compound	symmetry	case	functional	remark	result
amorphous Ga-Zn mixed oxide with a molar Ga-to-Zn ratio of 2:1	-	Zn atom (bonded to 4 O at 1.92 to 2.24 Å), defect-free, melt-quenched sample 5	HSE06 on r2SCAN geometries	such values missed their lab check; a learned potential made the glass	⁶⁷Zn quadrupole coupling C_Q (eQV_zz/h) 38.8 MHz
GaN (wurtzite), Li content 12.5% and Zr content 25% of cation sites	-	zero stress, single Ga30Zr12Li6N48 SQS, homogeneous polarization switching via the nonpolar h-BN-like phase	LDA	not checked against measurements	polarization switching barrier 132.5 meV per formula unit; energy of the switched state relative to the initial state, with the dopant sites unchanged -0.6 meV per formula unit; ½ΔP on switching, c-axis component 107.8 μC/cm²
2H-WSe2	P63/mmc	Cl on Se's site next to interstitial H, 2H polytype, at the measured lattice, charge 0, Cs symmetry, local vibrational mode: the 2nd highest of 3, a bend or wag of H across its bonds to W and Cl	RPBE	-	harmonic frequency ω 727 1/cm
4H-SiC	P63mc	Be on Si's site next to Ge on Si's site, 4H polytype, charge -2, on the Si site with 4 C at 1.89 to 1.90 Å	r2SCAN	-	net atomic charge from Bader analysis for one C atom 3.4 Å from the center of the defect -2.50 e; 4-atom average of the Si net atomic charge (Bader) at 4.0 Å from the defect center 2.77 e; net atomic charge from Bader analysis for one Si atom 4.5 Å from the center of the defect 2.77 e
diffusion of the pair of substitutional Ru and a vacancy on Al sites along the coincidence interface of Al3Sc(111) with O-terminated α-quartz SiO2(0001)	-	surface cell ratio 3:4, misorientation 30°, ε1 = 1.7% and ε2 = 1.7% in SiO2	r2SCAN	this method missed its lab check; an idealized interface; a lower structure may exist	defect segregation energy with respect to bulk Al3Sc (negative = bound) -2.37 eV
cubic AlAs	F-43m, No. 216	Zn_i at the 90° As-core Shockley partial, Burgers vector 1/6⟨112⟩, line along ⟨110⟩, glide plane (111), core structure: glide set, with the double-period reconstruction, one defect per 16.1 Å of line	r2SCAN	-	nearest-neighbor distance of Zn at the dislocation core, charge state -2 2.37 Å; Löwdin Q(Zn), core site, charge state -2 1.27 e; distance from the dislocation core center to the most stable site, q = -2 5.4 Å; Voronoi excess volume, before segregation, of its most favourable core site at charge -2 1.8 %
tetragonal SrTiO3	I4/mcm	Tc on Ti's site, net spin 3 μB at charge 0 and 2 μB at charge -1	r2SCAN	one charge would lose its carrier to a band; depends on the cell's size; may include a distortion of the host itself; such values missed their lab check	structural relaxation energy of the q = 0 state from the atomic positions of the q = -1 state 0.38 eV; Huang-Rhys parameter for charge state 0, from the relaxed geometry of charge state -1 8.0; 1D effective phonon energy ħΩ, charge 0, 0/-1 CCD 15 meV; structural relaxation energy of the q = -1 state from the atomic positions of the q = 0 state 0.38 eV; Huang-Rhys parameter for charge state -1, from the relaxed geometry of charge state 0 9.4; 1D effective phonon energy ħΩ, charge -1, 0/-1 CCD 12 meV
α-Al2O3	-	(C_O–C_O) defect complex, charge -1, spin 1/2, about C1 symmetry, nucleus: O with 4 Al at 1.83 to 2.10 Å, 3.56 Å from the atom with the most spin	HSE06	-	isotropic hyperfine parameter a for ¹⁷O -10.1 MHz; anisotropic part b of the ¹⁷O hyperfine interaction (A∥ = a_iso + 2b) -1.90 MHz; spin-up minus spin-down electron count in the atom's Voronoi cell 0.013 electrons; atomic s spin population ρs (PAW sphere) 0.001 electrons; p-projected spin magnetization within the atom's PAW sphere 0.008 electrons
a-In–Ga–Zn–O with cation ratio In:Ga:Zn = 1:1:2	-	O atom (bonded to 2 In and 2 Zn; 2.87 Å from the defect) at an O vacancy (charge +2; the missing O was bonded to 4 In; nearest metals In at 2.3 Å, In at 2.4 Å, In at 2.4 Å, Zn at 2.8 Å and In at 3.3 Å)	r2SCAN	such values missed their lab check; a learned potential made the glass; includes a lasting rearrangement of the glass	¹⁷O C_Q -2.35 MHz; electric field gradient asymmetry parameter 0.59
N on O's site near the interface of amorphous Al2O3 on amorphous InGaZnO4	-	0.4 Å into the amorphous Al2O3 from interface 2, at a site bonded to 2 Al + 2 In	HSE06	one site in one model; includes a wider rearrangement of the stack; not converged with the cell's size; an unsure charge correction; this method missed its lab check	effective correlation energy U (negative for negative-U behavior), charge state +4 1.01 eV; effective correlation energy U (negative for negative-U behavior), charge state +3 -0.67 eV
C-for-Si substitutional defect at the coincidence heterointerface between C54 TiSi2(001) and two stacked graphene sheets	-	1 solute per 0.59 nm², 1:4 surface-cell match, 0.1° rotation, graphene strained -2.8% and -3.4%, a < b < c setting	r2SCAN+rVV10	the same calculation in r2SCAN missed its lab check; an idealized interface, with no sites tried inside the graphene; the fracture surfaces are metastable	Rice-Wang change in work of separation per solute atom, solute on the TiSi2 fracture surface (negative if embrittling) -0.61 eV; areal change in work of separation caused by the solute (negative if embrittling), solute on the TiSi2 fracture surface -0.17 J m⁻²
Si–O scission in SiO2 by F⁻(aq) with NH4⁺(aq) (cluster model: Si(OH)F2-OSi(OH)3)	-	with 3 extra water molecules treated explicitly, 1 mol L⁻¹ preassembled etchant, via an associative pathway	r2SCAN-D4/SMD//B3LYP-D4	this method missed its lab check; in ωB97M-V/SMD it lies below a neighboring minimum, so is no barrier from that side	G(TS4) − G(separated reactants) for Si-O cleavage at 25 °C 25.5 kJ mol⁻¹